Formula & Case & Functional & Remark & Result \\
\hline
[Ag(NH$_{3}$)(H$_{2}$O)$_{3}$]⁺ in aqueous solution & roughly tetrahedral, singlet & B3LYP-D4/C-PCM with no outer waters & - & highest harmonic vibrational frequency 3845 cm⁻¹ \\
gaseous AlH(SiMe3) & name: hydrido(trimethylsilyl)aluminium & CCSD(T)//ωB97X-D3(BJ) & not checked against measurements; spin-contaminated & vertical electron affinity EA_v 0.78 eV \\